DFT results

[GGA-PBEsol] BaAgAs in P6₃/mmc: energy of formation = -0.79 eV/atom
[PBE+U] Li₂Cr₃BiO₈ in R-3m: energy of formation = -2.15 eV/atom
[GGA-PBE] TaCo6Ge6 in P6/mmm: energy of formation = -0.20 eV/atom
[MACE-MPA-0 (machine-learned potential)] In₂GeSiO₇ in C2/m, C2/m order with 100% unlike pairs: energy of formation = -2.10 eV/atom
[GGA-PBEsol] BaPbTi₂O₆ in Amm2: energy of formation = -2.84 eV/atom
[PBE+U] Cs₆MnFeO₅ in Cm: energy of formation = -1.45 eV/atom
[GGA-PBE] HfSn₃O₈ in C2/m: energy of formation = -2.05 eV/atom
[GGA-PBE] TaNbBi₂ in Imm2: energy of formation = 0.41 eV/atom